Calculated properties

Crystal; Space group; Theory; Result
Y2Au2Sn; P42/mnm, #136; r2SCAN meta-GGA; "mean atoms-in-molecules (AIM) charge on Y 1.76 e; mean atoms-in-molecules (AIM) charge on Au -1.51 e; mean atoms-in-molecules (AIM) charge on Sn -0.50 e"
AgAl2Te3I; Cm, #8; r2SCAN+rVV10; "mean atoms-in-molecules (AIM) charge on Ag 0.19 e; mean atoms-in-molecules (AIM) charge on Al 2.01 e; mean atoms-in-molecules (AIM) charge on Te -1.19 e; mean atoms-in-molecules (AIM) charge on I -0.65 e"
IrZn8; I4/mmm, #139; r2SCAN meta-GGA; "mean atoms-in-molecules (AIM) charge on Ir -1.06 e; mean atoms-in-molecules (AIM) charge on Zn 0.13 e"
K3AlTe3; P21/c, #14; r2SCAN+rVV10; "mean atoms-in-molecules (AIM) charge on K 0.80 e; mean atoms-in-molecules (AIM) charge on Al 1.98 e; mean atoms-in-molecules (AIM) charge on Te -1.46 e"
MgZrPtAg; F-43m; r2SCAN meta-GGA; "mean atoms-in-molecules (AIM) charge on Mg 1.59 e; mean atoms-in-molecules (AIM) charge on Zr 1.69 e; mean atoms-in-molecules (AIM) charge on Pt -2.25 e; mean atoms-in-molecules (AIM) charge on Ag -1.03 e"
ZrAu2Zn; Fm-3m, #225; r2SCAN meta-GGA; "mean atoms-in-molecules (AIM) charge on Zr 1.80 e; mean atoms-in-molecules (AIM) charge on Au -1.09 e; mean atoms-in-molecules (AIM) charge on Zn 0.37 e"
Rb6I2BrCl2; C2/m; r2SCAN+rVV10; "mean atoms-in-molecules (AIM) charge on Rb 0.80 e; mean atoms-in-molecules (AIM) charge on I -0.84 e; mean atoms-in-molecules (AIM) charge on Br -0.86 e; mean atoms-in-molecules (AIM) charge on Cl -0.88 e"
ZnMnF4; P21/c, #14; r2SCAN+U; "mean atoms-in-molecules (AIM) charge on Zn 1.53 e; mean atoms-in-molecules (AIM) charge on Mn 1.66 e; mean atoms-in-molecules (AIM) charge on F -0.80 e"
FeRuIr4; Cmc21; r2SCAN meta-GGA; "mean atoms-in-molecules (AIM) charge on Fe 0.74 e; mean atoms-in-molecules (AIM) charge on Ru 0.12 e; mean atoms-in-molecules (AIM) charge on Ir -0.22 e"
Ag5BiTe6; C2/m, #12; r2SCAN+rVV10; "mean atoms-in-molecules (AIM) charge on Ag 0.19 e; mean atoms-in-molecules (AIM) charge on Bi 0.71 e; mean atoms-in-molecules (AIM) charge on Te -0.28 e"
Cu3V4O12; Im-3, #204; r2SCAN+U; "mean atoms-in-molecules (AIM) charge on Cu 1.19 e; mean atoms-in-molecules (AIM) charge on V 2.33 e; mean atoms-in-molecules (AIM) charge on O -1.08 e"
C8H4N8Tl2; C2/c, #15; r2SCAN+rVV10; "mean atoms-in-molecules (AIM) charge on Tl 0.78 e; mean atoms-in-molecules (AIM) charge on C 0.24 e; mean atoms-in-molecules (AIM) charge on N -0.47 e; mean atoms-in-molecules (AIM) charge on H 0.07 e"